Calculated properties

SG4 predicts that a (001) slab of Pd₈AuSn₂ (space group Immm) (slab thickness = 6.0 Å) (remark: doubtful: it includes the strain energy of another functional's geometry) has a surface energy per unit area of 1.71 J m⁻².
SCAN+rVV10 gives an isolated sheet of Sb₂SeTe₂ (space group C2/m) (layer number N = 1) (remark: doubtful: it includes the strain energy of another functional's geometry) an enthalpy of formation of -0.09 eV per atom.
PET-OMAD-S (machine-learned potential) predicts that C at the B position in CaNi₄B (space group P6/mmm) (1 of 6 replaced) has a substitution energy E_sub of 0.84 eV.
PBEsol predicts that a neutral La-on-Zn antisite in La3Zn2Ga (space group Cmmm) (24-atom cell, from the pure elements) has an E_form of 0.96 eV.
r²SCAN predicts that a (010) slab of YScTe₃ (space group P2₁/m) (slab thickness = 4.2 Å) has a surface energy per unit area of 0.40 J m⁻².
HSE06 gives a (010) slab of Rh₃Zn₂Al (space group Cmmm) (slab thickness = 12.6 Å) (remark: doubtful: it includes the strain energy of another functional's geometry) a surface energy per unit area of 2.14 J m⁻².
r²SCAN gives Sc₂CuAg₃Al₆ (space group P6̄m2) (remark: doubtful: the cell and its end members may not have kept one structure) an energy relative to the composition-weighted average of ScCu₂Al₃ and ScAg₂Al₃ in their P6/mmm forms of 9.302 meV/atom.
PET-MAD-S 1.6+D3(BJ) (machine-learned potential) gives MgHgZn₂TeSe₃ (space group P1) a polycrystalline shear modulus in the Voigt-Reuss-Hill approximation of 20.65 GPa, an aggregate Young's modulus Y (VRH) of 54.70 GPa, a highest Γ-point phonon frequency of the simulation cell of 289.2 1/cm, an energy relative to the composition-weighted average of MgHgZn₂Te₄ and MgHgZn₂Se₄ in their I4̄ forms of 9.746 meV/atom, a νH of 0.324 and a longitudinal acoustic velocity (polycrystalline average) of 3.730 km s⁻¹.
PET-OMat-S (machine-learned potential) predicts that IrGeP (space group Pmn2₁) has an enthalpy of formation of -0.50 eV per atom.
rev-vdW-DF2 gives TaV₃Se₁₀ (space group Pm) a volume per atom of 29.5 Å^3/atom.
HSE12s predicts that BaCuS₂ (space group P4/mmm) has an electronic density of states near the Fermi level (within about 0.4 eV) of 0.270 states/eV per atom.
vdW-DF-cx predicts that S at the Te position (site 2 of 2) in RbScTe₂ (space group R3m) (1 of 14 replaced) (remark: doubtful: it includes the strain energy of another functional's geometry) has a substitution energy E_sub of -0.96 eV.